Simulation summary

We ran r²SCAN+rVV10 on a neutral Sn vacancy in Th3Sc3Zr4Pt7Au3Pb7Sn3 (R3m) and found that its change of the net moment by a vacancy is 0.00 μB.